Calculated properties

formula	symmetry	case	theory	remark	result	experiment
HfSi5C6	P3m1	-	HSE06@PBE	-	calculated lowest direct band-gap energy E_dir 2.092 eV	-
Hg3PSb	Pmm2	-	PET-MAD-S 1.6 (machine-learned potential)	-	lowest ω_opt(Γ) (< 0 if imaginary) -53.23 1/cm	-
InGa4Sb5	Cm	-	DFT-PBEsol	-	lattice parameter a 14.50 Å; b 4.378 Å; unit-cell edge length c 10.71 Å; theoretical density 5.625 g/cm3; nearest-neighbor distance averaged over all atoms 2.658 Å; angle β between the conventional lattice vectors a and c 119.5 deg	-
PdPt2	P-3m1	-	PET-OMat-S (machine-learned potential)	-	lowest ω_opt(Γ) (< 0 if imaginary) 61.69 1/cm	-
LaAu	Cmcm	+4.5% shear strain between [100] and [001]	DFT-r2SCAN	-	nearest-neighbor distance averaged over all atoms 3.105 Å; minimum distance from Au to its nearest neighbors 3.105 Å; longest Au–X distance (X = first-shell neighbor) 3.246 Å	-
NiAs-type ferrous telluride	-	started as P63/mmc	DFT (LDA)	doubtful: it includes the strain energy of another functional's geometry	heat of formation -0.05 eV per atom	-
Sr2HfRuO6	P4/mbm	+1% biaxial strain in the (001) plane	DFT-r2SCAN	-	lattice parameter a 5.649 Å; unit-cell edge length c 8.108 Å; theoretical density 7.070 g/cm3; nearest-neighbor distance averaged over all atoms 2.136 Å; minimum distance from Ru to its nearest neighbors 1.999 Å; longest Ru–X distance (X = first-shell neighbor) 2.002 Å	-
FePt2Cu	Pmmm	+2% uniaxial strain along [010]	DFT-PBEsol	-	lattice parameter a 3.539 Å; b 3.951 Å; unit-cell edge length c 3.877 Å; theoretical density 15.61 g/cm3; nearest-neighbor distance averaged over all atoms 2.625 Å; minimum distance from Fe to its nearest neighbors 2.625 Å	unstrained FePt2Cu (tulameenite, P4/mmm): density 15.62 g/cm³ (calculated from X-ray cell)
sodium hexafluoroindate	Fm-3m	-	DFT (LDA)	-	electron band mass 0.55 mₑ	-
BiInGa2O6	R3	-	DFT-PBE	-	direction-averaged hole mass mh (harmonic mean) 2.182 mₑ	-
GdRu4B4	P4_2/n	-	PBE+U	-	largest local magnetic moment (spin contribution) 6.890 μ_B	-
NaLiTe2	P63/mmc	-	DFT-r2SCAN	-	heat of formation -0.81 eV per atom	-
Zn3HgTe4	P-43m	P-42m order	Stillinger-Weber (force field)	-	ΔE relative to the P-43m configuration 0.000 meV per atom	-
FeCoNi2	F-43m	-	DFT-PBEsol	-	mean atomic volume 10.8 A^3/atom	-
GeSiO4	Cmmm	-	DFT-PBEsol	without LO-TO splitting	maximum zone-center phonon frequency (no LO-TO splitting) 871 1/cm	-
Ge3Cl8	P21/c	-	DFT (LDA)	doubtful: it includes the strain energy of another functional's geometry	heat of formation -0.92 eV per atom	-